Simulation summary

Task: estimate the HSEsol result for alpha-germanium(II) telluride (R3m).
Answer: elastic stiffness coefficient c33 49.3 GPa, elastic stiffness coefficient c44 41.9 GPa and elastic stiffness coefficient c66 43.3 GPa

Q: What does SCAN give for rock salt lithium hydride?
A: The elastic stiffness coefficient c33 is 83.6 GPa, the elastic stiffness coefficient c44 is 51.9 GPa and the elastic stiffness coefficient c66 is 51.9 GPa.
In experiments on it, the C44 is 45.01 GPa (single crystal, 298 K, natural Li isotopes, adiabatic).

Q: What does vdW-DF3-opt2 give for C15 MgCu2?
A: The elastic stiffness coefficient c33 is 133 GPa, the elastic stiffness coefficient c44 is 45.6 GPa and the elastic stiffness coefficient c66 is 45.6 GPa.
As measured, it has a C44 of 42.3 GPa.

Task: estimate the SCAN result for rock-salt LiCl (Fm-3m).
Answer: elastic stiffness coefficient c33 62.1 GPa, elastic stiffness coefficient c44 27.7 GPa and elastic stiffness coefficient c66 27.7 GPa
When it is measured, the C44 is 24.95 GPa (B1, single crystal, 298 K, adiabatic).

Q: What does MS2 give for body-centered cubic elemental sodium?
A: The elastic stiffness coefficient c33 is 8.9 GPa.